Calculations on a substitutional Pd impurity at the Ti site in rutile titanium(IV) oxide (charge -1, spin 1/2, about D2h symmetry, nucleus: Ti with 6 O at 1.88 to 2.01 Å, 2.91 Å from the atom with the most spin, mean of 2 alike) with r2SCAN on HSE06 geometries (remark: not checked against measurements) yield a ⁴⁷Ti quadrupolar coupling constant of 20.7 MHz.